## cubic TiZrSrBaO$_{6}$ (F-43m)
r2SCAN results
transverse speed of sound in a polycrystal: 4.287 km/s
elastic Debye temperature: 596.6 K

## orthorhombic In$_{2}$Al$_{2}$PAs$_{3}$ (Amm2)
PBEsol results
transverse speed of sound in a polycrystal: 2.723 km/s
elastic Debye temperature: 310.4 K

## monoclinic IrCoPt$_{6}$Si$_{8}$ (Cm)
PET-OMat-S (machine-learned potential) results
transverse speed of sound in a polycrystal: 2.609 km/s
elastic Debye temperature: 354.3 K

## SnGeSi4O12 (C2)
rigid-ion Morse (force field) results
transverse speed of sound in a polycrystal: 2.704 km/s
elastic Debye temperature: 366.0 K

## hexagonal Mo$_{3}$Nb$_{2}$HfN$_{6}$ (P-62m)
PET-OMat-S (machine-learned potential) results
transverse speed of sound in a polycrystal: 4.428 km/s
elastic Debye temperature: 664.2 K

## Ta5NbC2N (P1)
MACE-MPA-0 (machine-learned potential) results
transverse speed of sound in a polycrystal: 2.771 km/s
elastic Debye temperature: 385.0 K

## monoclinic Ni$_{2}$ZnPt$_{3}$ (C2/m)
MACE-MPA-0 (machine-learned potential) results
transverse speed of sound in a polycrystal: 2.182 km/s
elastic Debye temperature: 304.4 K

## Ga4ScAlN6 (Cm)
r2SCAN+D3(BJ) results
transverse speed of sound in a polycrystal: 4.186 km/s
elastic Debye temperature: 614.9 K

## monoclinic Al$_{3}$GaPSb$_{3}$ (Pm)
PET-OMAD-S (machine-learned potential) results
transverse speed of sound in a polycrystal: 2.584 km/s
elastic Debye temperature: 287.6 K

## orthorhombic Cd$_{4}$SeS$_{2}$Te (Pmm2)
Stillinger-Weber (force field) results
transverse speed of sound in a polycrystal: 2.401 km/s
elastic Debye temperature: 262.7 K

## ZnCdSn2O6 (R3)
SevenNet-0 (machine-learned potential) results
transverse speed of sound in a polycrystal: 2.259 km/s
elastic Debye temperature: 325.3 K

## trigonal Zn$_{6}$Eu$_{3}$AsP$_{5}$ (P31m)
MACE-MPA-0 (machine-learned potential) results
transverse speed of sound in a polycrystal: 2.453 km/s
elastic Debye temperature: 298.4 K

## GeSn3Si2N8 (Pm)
PBEsol results
transverse speed of sound in a polycrystal: 3.157 km/s
elastic Debye temperature: 441.5 K

## Sn2GeSi (P3m1)
PBEsol results
transverse speed of sound in a polycrystal: 2.067 km/s
elastic Debye temperature: 228.1 K

## monoclinic SnGaInCd$_{3}$O$_{8}$ (Cm)
MACE-MPA-0 (machine-learned potential) results
transverse speed of sound in a polycrystal: 2.287 km/s
elastic Debye temperature: 318.1 K

## luzonite-type Ga$_{3}$AlAs$_{4}$
PBEsol results
transverse speed of sound in a polycrystal: 2.930 km/s
elastic Debye temperature: 341.8 K

## trigonal Ru$_{2}$Co$_{7}$Rh$_{3}$ (P321)
SevenNet-0 (machine-learned potential) results
transverse speed of sound in a polycrystal: 2.189 km/s
elastic Debye temperature: 319.7 K

## orthorhombic Mo$_{2}$WNb (Cmm2)
PBE results
transverse speed of sound in a polycrystal: 3.037 km/s
elastic Debye temperature: 398.1 K

## orthorhombic Au$_{3}$PdSr$_{2}$Ge$_{4}$ (C222)
PET-MAD-S 1.6 (machine-learned potential) results
transverse speed of sound in a polycrystal: 1.659 km/s
elastic Debye temperature: 201.2 K

## monoclinic Al$_{2}$Hg$_{3}$CdPd$_{2}$ (Pm)
MACE-MPA-0 (machine-learned potential) results
transverse speed of sound in a polycrystal: 1.097 km/s
elastic Debye temperature: 136.1 K

## Al5P2As3 (I-4m2)
PBEsol results
transverse speed of sound in a polycrystal: 3.617 km/s
elastic Debye temperature: 428.4 K

## Rb2O6IBr (R3m)
PBEsol results
transverse speed of sound in a polycrystal: 1.828 km/s
elastic Debye temperature: 229.8 K

## In$_2$AlGaO$_6$ (R3, No. 146)
SevenNet-0 (machine-learned potential) results
transverse speed of sound in a polycrystal: 3.271 km/s
elastic Debye temperature: 488.9 K

## monoclinic ZnMgGe$_{2}$O$_{6}$ (C2/c)
SevenNet-l3i5 (machine-learned potential) results
transverse speed of sound in a polycrystal: 2.837 km/s
elastic Debye temperature: 413.0 K

## monoclinic Zn$_{2}$Ge$_{2}$AsP$_{3}$ (C2)
SevenNet-l3i5 (machine-learned potential) results
transverse speed of sound in a polycrystal: 2.553 km/s
elastic Debye temperature: 307.4 K

## orthorhombic Li$_{6}$Cl$_{4}$IBr (Cmmm)
LDA results
transverse speed of sound in a polycrystal: 2.804 km/s
elastic Debye temperature: 352.6 K

## Th2AsP (P4/mmm)
PBEsol results
transverse speed of sound in a polycrystal: 2.155 km/s
elastic Debye temperature: 254.2 K

## orthorhombic Zn$_{3}$MgF$_{8}$ (Immm)
PBEsol results
transverse speed of sound in a polycrystal: 2.942 km/s
elastic Debye temperature: 436.2 K

## MgZnIn4O8 (F-43m)
LDA results
transverse speed of sound in a polycrystal: 3.114 km/s
elastic Debye temperature: 449.5 K

## tetragonal ZnMgF$_{4}$ (I4$_{1}$md)
SevenNet-l3i5+D3(BJ) (machine-learned potential) results
transverse speed of sound in a polycrystal: 3.208 km/s
elastic Debye temperature: 473.4 K

## orthorhombic Zr$_{3}$CN$_{2}$ (Immm)
PET-OMAD-S (machine-learned potential) results
transverse speed of sound in a polycrystal: 4.494 km/s
elastic Debye temperature: 646.3 K

## CoNiTi2O6 (R3)
rigid-ion Morse (force field) results
remark: not the ground state
transverse speed of sound in a polycrystal: 3.978 km/s
elastic Debye temperature: 604.1 K